RhPtO4 in Cmmm, no. 65, +1.5% uniaxial strain along [010], other dimensions held by PBEsol (remark: doubtful: the average over energy may be far from the value at the Fermi level itself, and can even change the other way) → average DOS within approximately ±0.2 eV of the Fermi level 0.661 states/eV per atom
VSnS2Se2 in P3m1, no. 156 by PBE+D3(BJ) → average DOS within approximately ±0.2 eV of the Fermi level 0.390 states/eV per atom, spin polarization around the Fermi energy 74.65 %, largest single-site spin moment (m_max) 1.200 Bohr magnetons